First-principles data

[r²SCAN] hexagonal VN (space group No. 187), hafnium impurity atoms dissolved, chemical potentials bounded by the elemental phases or spontaneous vacancy formation, competing compounds not considered (remark: this method missed its lab check; this route is in doubt): equilibrium Ea for V-vacancy-assisted diffusion from the ground-state site, V-rich = 6.45 eV, equilibrium Ea for V-vacancy-assisted diffusion from the ground-state site, N-rich = 3.74 eV